Simulation summary

Calculations on the reaction HfCp2Cl2 → HfC10H8Cl* + H* + H* + Cl* (in which further bonds part too; HfCp2Cl2 = dichlorobis(cyclopentadienyl)hafnium) on bare W(110) surface (10 Pa gas pressure, 1.13 nm² cell) with transition-state theory on rev-vdW-DF2//r2SCAN+rVV10 (remark: this method missed its lab check on sticking probabilities; other bonds change too; the adsorbed molecule has a nearly broken bond; the saddle covers only part of the step; the saddle may be that of another motion; with estimated vibrations) yield a Arrhenius activation energy of the reaction from the adsorbed state (250 °C) of 0.06 eV and a log10 of the rate constant of the reaction from the adsorbed state in s⁻¹ (250 °C) of 12.5.
Calculations on the reaction O-H* + MoCl5 → O-MoCl4* + HCl at a full inhibitor layer of bis(dimethylamino)dimethylsilane (bound by SiMe2(NMe2)2 + H* → SiC4H12N* + C2H7N; 0.7 per nm²) on methylated amorphous SiO2 (a model of SiOCH), with 2.8 Si-CH3 and 1.4 OH per nm² (1.45 nm² cell, gas at 10 Pa) with transition-state theory on r2SCAN+rVV10 (remark: not checked against measurements; its electronic state is in doubt; one patch of a glass that a learned potential made; the adsorbed precursor is ionized, so this holds only at about one per cell; the slab may have a lower form; with estimated vibrations) yield a Arrhenius activation energy of the reaction from the adsorbed state (400 °C) of 2.26 eV, a log10 of the prefactor of the reaction from the adsorbed state in s⁻¹ (400 °C) of 11.8 and a log10 of the rate constant of the reaction from the adsorbed state in s⁻¹ (400 °C) of -5.1.
Calculations on the reaction Hf(NEtMe)4 → C12H31HfN4* + H* (by C-H scission; Hf(NEtMe)4 = tetrakis(ethylmethylamido)hafnium) at a full inhibitor layer of 3-hexyne (bound by hexyne → C6H9* + ½ H2; 3.2 per nm²) on bare Ru(0001) surface (10 Pa gas pressure, 1.57 nm² cell) with transition-state theory on r2SCAN+rVV10 (remark: not checked against measurements; with estimated vibrations) yield a Arrhenius activation energy of the reaction from the adsorbed state (250 °C) of 1.76 eV, a log10 of the prefactor of the reaction from the adsorbed state in s⁻¹ (250 °C) of 9.7, a log10 of the rate constant of the reaction from the adsorbed state in s⁻¹ (250 °C) of -7.2, a log10 of the reverse rate constant in s⁻¹ (250 °C) of 6.3 and a log10 of the reaction probability per collision (250 °C) of -20.6.
Calculations on the reaction Ru(tmm)(CO)3 → C7H5O3Ru* + H* (by C-H scission; Ru(tmm)(CO)3 = tricarbonyl(trimethylenemethane)ruthenium) at a full inhibitor layer of (dimethylamino)trimethylsilane (bound by SiMe3(NMe2) → SiC5H14N* + ½ H2; 2.0 per nm²), less one molecule per cell, on bare Co(0001) (1.47 nm² cell, gas at 10 Pa) with transition-state theory on rev-vdW-DF2//r2SCAN+rVV10 (remark: not checked against measurements; an unconfirmed saddle; with estimated vibrations) yield a Arrhenius activation energy of the reaction from the adsorbed state (250 °C) of 0.56 eV, a log10 of the rate constant of the reaction from the adsorbed state in s⁻¹ (250 °C) of 7.5 and a log10 of the reaction probability per collision (250 °C) of 0.0.
With transition-state theory on HSE06-D3(BJ)//r2SCAN+rVV10, we obtain for the reaction NH2* + ethanedithiol → C2H5S2* + NH3 (ethanedithiol = 1,2-ethanedithiol) on amorphous Si₃N₄ surface with 4.3 NH₂ nm⁻² and 4.3 NH nm⁻² (10 Pa gas pressure, 1.16 nm² cell) (remark: r2SCAN+rVV10 missed its lab check on sticking probabilities; a higher saddle may lie on the way; its edge-sharing tetrahedra may be unusually reactive; one patch of a glass that a learned potential made; the saddle covers only part of the step; the slab has a lower form) a Arrhenius activation energy of the reaction from the adsorbed state (250 °C) of 0.96 eV, a log10 of the rate constant of the reaction from the adsorbed state in s⁻¹ (250 °C) of 1.8, a log10 of the reverse rate constant in s⁻¹ (250 °C) of 12.2 and a log10 of the reaction probability per collision (250 °C) of -6.9.
With transition-state theory on optB88-vdW//r2SCAN+rVV10, we obtain for the reaction Ru(chd)(CO)3 → C9H7O3Ru* + H* (by C-H scission, on the surface's metal atoms; Ru(chd)(CO)3 = tricarbonyl(1,3-cyclohexadiene)ruthenium) at a full inhibitor layer of butylphosphonic acid (bound by BuPO3H2 → PC4H10O3* + ½ H2; 5.6 per nm²), less one molecule per cell, on clean TiN(100) (10 Pa gas pressure, 1.78 nm² cell) (remark: not checked against measurements; from a constrained structure, not a true saddle; with estimated vibrations) a Arrhenius activation energy of the reaction from the adsorbed state (250 °C) of 3.62 eV, a log10 of the rate constant of the reaction from the adsorbed state in s⁻¹ (250 °C) of -22.5 and a log10 of the reaction probability per collision (250 °C) of -34.3.
With transition-state theory on rev-vdW-DF2//r2SCAN+rVV10, we obtain for the reaction triazole → C2H2N3* + H* (by N-H scission; triazole = 1,2,4-triazole) on bare Cu(111) surface (10 Pa gas pressure, 0.88 nm² cell) (remark: this method missed its lab check on sticking probabilities) a Arrhenius activation energy of the reaction from the adsorbed state (250 °C) of 0.84 eV, a log10 of the rate constant of the reaction from the adsorbed state in s⁻¹ (250 °C) of 4.9, a log10 of the reverse rate constant in s⁻¹ (250 °C) of 3.5 and a log10 of the reaction probability per collision (250 °C) of -5.3.
Calculations on the reaction O-H* + Ru(EtCp)2 → O-Ru(EtCp)* + EtCpH (Ru(EtCp)2 = bis(ethylcyclopentadienyl)ruthenium) at a full inhibitor layer of bis(dimethylamino)dimethylsilane (bound by SiMe2(NMe2)2 + H* → SiC4H12N* + C2H7N; 2.0 per nm²), less one molecule per cell, on OH-terminated amorphous TiO₂ (4.1 OH nm⁻²) (10 Pa gas pressure, 1.46 nm² cell) with transition-state theory on r2SCAN+rVV10 (remark: not checked against measurements; from a constrained structure, not a true saddle; one patch of a glass that a learned potential made; with estimated vibrations) yield a Arrhenius activation energy of the reaction from the adsorbed state (250 °C) of 1.23 eV, a log10 of the prefactor of the reaction from the adsorbed state in s⁻¹ (250 °C) of 12.7, a log10 of the rate constant of the reaction from the adsorbed state in s⁻¹ (250 °C) of 0.9, a log10 of the reverse rate constant in s⁻¹ (250 °C) of 11.7 and a log10 of the reaction probability per collision (250 °C) of -14.7.